Computed values

According to RPBE//r²SCAN+rVV10, the reaction SiCl2(g) + H* → SiHCl2* (insertion in a surface bond) at a surface Ge atom on H-terminated Ge(001)-(2×1) (2.56 nm² supercell) (remark: not checked against measurements) has an adsorption energy of the reactant before it reacts (negative values mean binding) of 0.15 eV and a reaction energy from separated reactants to product of -1.22 eV.